Computed values

DFT-LDA gives a freestanding sheet of CSeTa2Te a calculated band gap of 0.00 eV.
r2SCAN meta-GGA predicts that hexagonal Bi2GeHf6 (space group P-6) (remark: doubtful) has a volume of 21.9 Å³ per atom.
PBEsol+D3(BJ) predicts that monoclinic AsB4P2Sb (space group Pm) (2 + 2 superlattice) has a calculated band gap of 0.22 eV.
HSE06 hybrid DFT predicts that rhombohedral Cd2NSc (space group R-3m) has a calculated band gap of 0.00 eV.